Simulation summary

With r2SCAN, we obtain for MgZnNI (Pnma, no. 62) (temperature: 600 K) a cubic-to-harmonic force ratio in percent at classical thermal displacements of 24, a percentage of the inverse lifetime of heat-carrying phonons due to four-phonon collisions of 21 and a coherences' conductivity κC as a percentage of total lattice thermal conductivity of 22.
Calculations on LiVP2O7 (P2_1, no. 4) (temperature: 600 K) with r²SCAN+U yield a cubic-to-harmonic force ratio in percent at classical thermal displacements of 19, a percentage of the inverse lifetime of heat-carrying phonons due to four-phonon collisions of 23 and a coherences' conductivity κC as a percentage of total lattice thermal conductivity of 23.
Calculations on CuCrSbO6 (P4_2nm, no. 102) (temperature: 300 K) with r²SCAN+U yield a cubic-to-harmonic force ratio in percent at classical thermal displacements of 14, a percentage of the inverse lifetime of heat-carrying phonons due to four-phonon collisions of 3 and a coherences' conductivity κC as a percentage of total lattice thermal conductivity of 3.
Calculations on Ge2O3F2 (P-1, no. 2) (temperature: 300 K) with r2SCAN yield a cubic-to-harmonic force ratio in percent at classical thermal displacements of 12, a percentage of the inverse lifetime of heat-carrying phonons due to four-phonon collisions of 7 and a coherences' conductivity κC as a percentage of total lattice thermal conductivity of 5.
With r²SCAN+rVV10, we obtain for HfS2 (R-3m, no. 166) (temperature: 600 K) a cubic-to-harmonic force ratio in percent at classical thermal displacements of 23, a percentage of the inverse lifetime of heat-carrying phonons due to four-phonon collisions of 15 and a coherences' conductivity κC as a percentage of total lattice thermal conductivity of 3.
With r2SCAN, we obtain for Ba7Pt(BO3)6 (R-3, no. 148) (temperature: 300 K) a cubic-to-harmonic force ratio in percent at classical thermal displacements of 14, a percentage of the inverse lifetime of heat-carrying phonons due to four-phonon collisions of 12 and a coherences' conductivity κC as a percentage of total lattice thermal conductivity of 20.
Calculations on CaAs2O6 (P-31m) (at 600 K) with r2SCAN yield a cubic-to-harmonic force ratio in percent at classical thermal displacements of 15, a percentage of the inverse lifetime of heat-carrying phonons due to four-phonon collisions of 7 and a coherences' conductivity κC as a percentage of total lattice thermal conductivity of 6.
Calculations on RuSbO4 (P21/c) (at 600 K) with r2SCAN yield a cubic-to-harmonic force ratio in percent at classical thermal displacements of 18, a percentage of the inverse lifetime of heat-carrying phonons due to four-phonon collisions of 7 and a coherences' conductivity κC as a percentage of total lattice thermal conductivity of 2.